Simulation summary

We ran HISS on trigonal AsB3PSb [P3m1] and found that its theoretical Eg is 1.3 eV.